crystal & space group & case & theory & work function [eV] \\
\hline
Al$_2$Ga$_4$Ag$_2$Mg$_3$ & P-3m1, no. 164 & (10-10) facet, film 7.6 angstroms in thickness & DFT-HSE06 & 4.24 \\